Simulation summary

Ti3InO6 in R3, no. 146
functional: revPBE
remark: doubtful: it includes the strain energy of another functional's geometry
ΔE_mix vs. R-3c In2O3 and R-3c Ti2O3: 77.68 meV/atom